DFT results

Formula	Symmetry	Case	Method	Remark	Result	lab value
tetragonal CeCuSb2	No. 129	-	PBEsol	-	average volume per atom 22.6 Å^3/atom	-
CoPd5I2	I4/mmm	sheet, 2 layers	r2SCAN	doubtful: the cells may be in different spin or electronic states, so their differences needn't come from the stated change	magnetic moment per atom 0.49 Bohr magnetons per atom	-
W3S5Te	Cm	sheet, 2 layers	revPBE	-	computed minimum direct energy gap 1.088 eV	-
zinc-blende AlP	F-43m	-	PBE0@PBE	-	computed largest energy gap near the Fermi level 2.914 eV; computed HOMO-LUMO energy gap ΔEHL 2.914 eV	band gap 2.43 eV
D019 NbCo3(0001) surface	-	thickness t = 8.3 Å	PBE	-	mean NN distance 2.477 angstrom; separation of the film's two opposite outermost atomic planes 6.129 angstrom; shortest nearest-neighbor distance 2.444 angstrom	-
rhombohedral PbHgSe2	No. 160	-	r2SCAN+D3(BJ)	-	length of lattice vector a 4.338 angstrom; c-axis lattice parameter 24.07 angstrom; calculated density 7.185 g/cc; mean NN distance 2.707 angstrom; mean layer spacing 8.024 angstrom	-
chalcopyrite copper indium sulfide(110) surface	No. 122	thickness t = 3.9 Å	r2SCAN	-	E_vac − E_CBM 3.93 eV	CuInS2 (chalcopyrite, I-42d): electron affinity 4.04 eV
trigonal GaAl2As3(11-20) surface	No. 156	thickness t = 10.0 Å	PBE	-	ionization energy 5.18 eV	-
K2NiF4-type Ba2RuO4	-	-	LDA	-	electronic density of states near the Fermi level (within about 0.2 eV) 0.562 states/eV per atom	-
TaNb3	-	(110) film, about 12 Å thick, with Ag for the outermost Nb	PBEsol	-	electron work function 4.37 eV	-
trigonal HfTaSe4	No. 164	Hf_Ta^{×}, relative to the pure elements, supercell of 24 atoms	r2SCAN+D3(BJ)	doubtful	defect formation enthalpy ΔHf -1.94 eV	-
triclinic YScGeSiO7	No. 1	-	SevenNet-0+D3(BJ) (machine-learned potential)	-	average volume per atom 12.8 Å^3/atom	-
cubic LiRuIn2(110) surface	No. 225	thickness t = 11.4 Å	PBEsol	-	surface energy per unit area 1.09 J m-2	-
KNaH2	P4/mmm	-	GW (G₀W₀@PBE)	-	computed band gap 4.74 eV	-
ordered SiAs0.5P0.5	-	two-dimensional structure	SCAN	doubtful	ionization energy 5.92 eV	-
GeSiCSn	R3m	neutral Sn vacancy, 28-atom cell, from the pure elements	TPSS	doubtful: it includes the strain energy of another functional's geometry	defect formation enthalpy ΔHf 3.48 eV	-